formula  symmetry  theory  result
Nb$_{4}$GaC$_{2}$  R-3m, rhombohedral  r2SCAN  ε$_{2}$^inter(3 eV) 15; ε$_{2}$^inter(5 eV) 12
ZrFe4B2  P42/mnm  r2SCAN  ε$_{2}$^inter(0.5 eV) 80; ε$_{2}$^inter(0.75 eV) 47; ε$_{2}$^inter(1 eV) 39; ε$_{2}$^inter(1.25 eV) 32; ε$_{2}$^inter(1.5 eV) 30; ε$_{2}$^inter(2 eV) 22
CaPt$_{4}$In$_{6}$  I-42m, tetragonal  r2SCAN  ε$_{2}$^inter(3 eV) 20; ε$_{2}$^inter(5 eV) 6.2
HfZrNb2Ge2  I4mm  r2SCAN  ε$_{2}$^inter(0.5 eV) 37; ε$_{2}$^inter(0.75 eV) 36; ε$_{2}$^inter(1 eV) 35; ε$_{2}$^inter(1.25 eV) 28; ε$_{2}$^inter(1.5 eV) 26; ε$_{2}$^inter(2 eV) 25
Hf$_{4}$Ir$_{7}$Ge$_{6}$  Im-3m, cubic  r2SCAN  ε$_{2}$^inter(3 eV) 21; ε$_{2}$^inter(5 eV) 13
Sn$_{3}$Sb$_{2}$As  I4/mmm, tetragonal  r2SCAN+rVV10  ε$_{2}$^inter(3 eV) 7.9; ε$_{2}$^inter(5 eV) 2.3
Mg4IrPt3  P4/mmm  r2SCAN  ε$_{2}$^inter(0.5 eV) 56; ε$_{2}$^inter(0.75 eV) 50; ε$_{2}$^inter(1 eV) 44; ε$_{2}$^inter(1.25 eV) 36; ε$_{2}$^inter(1.5 eV) 29; ε$_{2}$^inter(2 eV) 18
ThPu$_{2}$C$_{2}$  R-3m, rhombohedral  r2SCAN  ε$_{2}$^inter(3 eV) 11; ε$_{2}$^inter(5 eV) 6.1
Ca$_{2}$Pt$_{2}$Bi  C2/c, monoclinic  r2SCAN  ε$_{2}$^inter(0.5 eV) 32; ε$_{2}$^inter(0.75 eV) 19; ε$_{2}$^inter(1 eV) 21; ε$_{2}$^inter(1.25 eV) 17; ε$_{2}$^inter(1.5 eV) 16; ε$_{2}$^inter(2 eV) 16
AgGa$_{2}$Al$_{2}$  R-3m, rhombohedral  r2SCAN  ε$_{2}$^inter(3 eV) 7.2; ε$_{2}$^inter(5 eV) 1.4
BaMg$_{4}$In$_{8}$  I4/mmm, tetragonal  r2SCAN  ε$_{2}$^inter(3 eV) 9.0; ε$_{2}$^inter(5 eV) 1.8
V$_{2}$CrCoIr$_{2}$Al$_{2}$  P-4m2, tetragonal  r2SCAN  ε$_{2}$^inter(0.5 eV) 54; ε$_{2}$^inter(0.75 eV) 28; ε$_{2}$^inter(1 eV) 19; ε$_{2}$^inter(1.25 eV) 16; ε$_{2}$^inter(1.5 eV) 14; ε$_{2}$^inter(2 eV) 20
Au$_{6}$Zn$_{2}$Ga  C2/m, monoclinic  r2SCAN  ε$_{2}$^inter(3 eV) 6.6; ε$_{2}$^inter(5 eV) 4.5
Nb$_{4}$Rh$_{3}$Ir  Pmmm, orthorhombic  r2SCAN  ε$_{2}$^inter(0.5 eV) 53; ε$_{2}$^inter(0.75 eV) 30; ε$_{2}$^inter(1 eV) 21; ε$_{2}$^inter(1.25 eV) 16; ε$_{2}$^inter(1.5 eV) 17; ε$_{2}$^inter(2 eV) 33
CaPd$_{2}$Al$_{3}$  P6/mmm, hexagonal  r2SCAN  ε$_{2}$^inter(3 eV) 7.1; ε$_{2}$^inter(5 eV) 6.0
Ba$_{2}$AlNpS$_{6}$  Fm-3m, cubic  r2SCAN  ε$_{2}$^inter(3 eV) 3.8; ε$_{2}$^inter(5 eV) 7.3
Y4PtTe2S  P2/m  r2SCAN+rVV10  ε$_{2}$^inter(0.5 eV) 41; ε$_{2}$^inter(0.75 eV) 28; ε$_{2}$^inter(1 eV) 14; ε$_{2}$^inter(1.25 eV) 8.6; ε$_{2}$^inter(1.5 eV) 5.3; ε$_{2}$^inter(2 eV) 4.7
PdRh2Te6  C2/m  r2SCAN+rVV10  ε$_{2}$^inter(0.5 eV) 38; ε$_{2}$^inter(0.75 eV) 28; ε$_{2}$^inter(1 eV) 24; ε$_{2}$^inter(1.25 eV) 23; ε$_{2}$^inter(1.5 eV) 27; ε$_{2}$^inter(2 eV) 25
La$_{2}$RhPt$_{3}$Sn$_{4}$  P-4m2, tetragonal  r2SCAN  ε$_{2}$^inter(0.5 eV) 69; ε$_{2}$^inter(0.75 eV) 39; ε$_{2}$^inter(1 eV) 27; ε$_{2}$^inter(1.25 eV) 20; ε$_{2}$^inter(1.5 eV) 18; ε$_{2}$^inter(2 eV) 15
Sr$_{2}$Zn$_{5}$Sn$_{3}$  P4mm, tetragonal  r2SCAN  ε$_{2}$^inter(3 eV) 17; ε$_{2}$^inter(5 eV) 5.4
Y$_{2}$Rh$_{2}$CuSi$_{3}$  Amm2, orthorhombic  r2SCAN  ε$_{2}$^inter(3 eV) 9.6; ε$_{2}$^inter(5 eV) 8.7
LaAg$_{3}$Al$_{2}$  Cmcm, orthorhombic  r2SCAN  ε$_{2}$^inter(3 eV) 14; ε$_{2}$^inter(5 eV) 6.5
orthorhombic BaNi$_{2}$P$_{4}$  -  r2SCAN  ε$_{2}$^inter(0.5 eV) 36; ε$_{2}$^inter(0.75 eV) 19; ε$_{2}$^inter(1 eV) 11; ε$_{2}$^inter(1.25 eV) 12; ε$_{2}$^inter(1.5 eV) 14; ε$_{2}$^inter(2 eV) 12
La$_{2}$Cu$_{3}$Zn$_{4}$Ga  P-4m2, tetragonal  r2SCAN  ε$_{2}$^inter(3 eV) 7.4; ε$_{2}$^inter(5 eV) 7.1
LaZrSn  P4/nmm  r2SCAN  ε$_{2}$^inter(3 eV) 13; ε$_{2}$^inter(5 eV) 6.8
AuInGa3  P21/m  r2SCAN  ε$_{2}$^inter(0.5 eV) 153; ε$_{2}$^inter(0.75 eV) 107; ε$_{2}$^inter(1 eV) 81; ε$_{2}$^inter(1.25 eV) 61; ε$_{2}$^inter(1.5 eV) 44; ε$_{2}$^inter(2 eV) 26
Ca2CuGa3Ge4  P-4m2  r2SCAN  ε$_{2}$^inter(3 eV) 19; ε$_{2}$^inter(5 eV) 7.0
TiTaIn$_{2}$  P4/mmm, tetragonal  r2SCAN  ε$_{2}$^inter(0.5 eV) 68; ε$_{2}$^inter(0.75 eV) 43; ε$_{2}$^inter(1 eV) 30; ε$_{2}$^inter(1.25 eV) 21; ε$_{2}$^inter(1.5 eV) 20; ε$_{2}$^inter(2 eV) 18
CaIrSi$_{2}$  Cmcm, orthorhombic  r2SCAN  ε$_{2}$^inter(3 eV) 11; ε$_{2}$^inter(5 eV) 6.4
Hf$_{3}$Zr$_{3}$TaN$_{8}$  R-3m, rhombohedral  r2SCAN  ε$_{2}$^inter(3 eV) 4.0; ε$_{2}$^inter(5 eV) 3.1
ScZn$_{4}$  I4/mmm, tetragonal  r2SCAN  ε$_{2}$^inter(3 eV) 17; ε$_{2}$^inter(5 eV) 5.3
Hf$_{3}$Pd$_{4}$Ge$_{2}$Si$_{2}$  Immm, orthorhombic  r2SCAN  ε$_{2}$^inter(3 eV) 15; ε$_{2}$^inter(5 eV) 9.9